Simulation summary

When the gas-phase ion-pair formation e⁻ + AlH3(NEtMe2) → AlH2(NEtMe2)⁺ + H⁻ + e⁻ is calculated with r2SCAN-D4//ωB97X-D3(BJ) (remark: not checked against measurements), the thermodynamic threshold energy at 0 K is 8.08 eV. We ran r2SCAN-D4//ωB97X-D3(BJ) on the gas-phase dissociative electron attachment e⁻ + AlH2(NMe3) → AlH2⁻ + NMe3 (remark: not checked against measurements) and found that its thermodynamic threshold energy at 0 K is 0.30 eV. We ran CCSD(T)//ωB97X-D3(BJ) on the dipolar dissociation (DD) channel e⁻ + TiCl3I → Cl⁻ + [TiCl2I]⁺ + e⁻ (gas phase) (remark: not checked against measurements; some of this molecule's thresholds have a large triples correction) and found that its thermodynamic threshold energy at 0 K is 9.00 eV. We ran PBE0-D3(BJ)//ωB97X-D3(BJ) on the gas-phase ion-pair formation e⁻ + Ir(Me-amd)(C2H4) → Ir(Me-amd)⁻ (rearranged) + C2H4⁺ + e⁻ (Me-amd: N,N'-dimethylacetamidinato) (remark: not checked against measurements; includes a large, rough spin-orbit shift) and found that its thermodynamic threshold energy at 0 K is 12.15 eV. When the gas-phase dissociative electron attachment e⁻ + AlH2Me → AlH2⁻ + CH3 is calculated with PBE0-D3(BJ)//ωB97X-D3(BJ) (remark: not checked against measurements), the thermodynamic threshold energy at 0 K is 2.36 eV. We ran r2SCAN-D4//ωB97X-D3(BJ) on the electron-induced ion-pair dissociation of gaseous Mo(CO)2(NO) into CO⁺ and Mo(CO)(NO)⁻ (remark: not checked against measurements) and found that its thermodynamic threshold energy at 0 K is 14.50 eV. We ran ωB97M-V//ωB97X-D3(BJ) on the gas-phase ion-pair formation e⁻ + GaH2(NHtBu) → GaH2⁻ + NHtBu⁺ (rearranged) + e⁻ (remark: not checked against measurements) and found that its thermodynamic threshold energy at 0 K is 7.43 eV. We ran ωB97M-V//ωB97X-D3(BJ) on the gas-phase dissociative electron attachment e⁻ + SnMe3(OSiH3) → SnMe2(OSiH3)⁻ + CH3 (remark: not checked against measurements) and found that its thermodynamic threshold energy at 0 K is 0.75 eV. When the gas-phase dissociative electron attachment e⁻ + ZnEt(nPr) → ZnEt⁻ + nPr is calculated with B2GP-PLYP-D3(BJ)//ωB97X-D3(BJ) (remark: not checked against measurements), the thermodynamic threshold energy at 0 K is 2.06 eV. We ran ωB97M-V//ωB97X-D3(BJ) on the gas-phase dissociative electron attachment e⁻ + PCl2(NCO) → PCl(NCO)⁻ + Cl (remark: not checked against measurements) and found that its thermodynamic threshold energy at 0 K is 1.65 eV. We ran r2SCAN-D4//ωB97X-D3(BJ) on the gas-phase dissociative ionization e⁻ + BiMe → Bi + CH3⁺ + 2 e⁻ (remark: not checked against measurements) and found that its thermodynamic threshold energy at 0 K is 11.81 eV. When gas-phase NH2⁺ formation via e⁻ + SnF(NH2) → SnF + NH2⁺ + 2e⁻ is calculated with CCSD(T)//ωB97X-D3(BJ) (remark: not checked against measurements), the thermodynamic threshold energy at 0 K is 14.49 eV. When the gas-phase dissociative electron attachment e⁻ + SbHCl2 → SbCl2 + H⁻ is calculated with ωB97M-V//ωB97X-D3(BJ) (remark: not checked against measurements), the thermodynamic threshold energy at 0 K is 1.81 eV. When the gas-phase ion-pair formation e⁻ + GeMe3(OH) → GeMe3⁺ + OH⁻ + e⁻ is calculated with r2SCAN-D4//ωB97X-D3(BJ) (remark: not checked against measurements), the thermodynamic threshold energy at 0 K is 9.14 eV. We ran CCSD(T)//ωB97X-D3(BJ) on the gas-phase ion-pair formation e⁻ + GaMe2(OH) → GaMe(OH)⁺ + CH3⁻ + e⁻ (remark: not checked against measurements) and found that its thermodynamic threshold energy at 0 K is 9.90 eV. When the gas-phase dissociative ionization e⁻ + C6F5 → C6F4⁺ (SMILES Fc1c#cc(F)c(F)c1F) + F + 2 e⁻ (parent molecule: pentafluorophenyl radical) is calculated with PBE0-D3(BJ)//ωB97X-D3(BJ) (remark: not checked against measurements), the thermodynamic threshold energy at 0 K is 13.76 eV.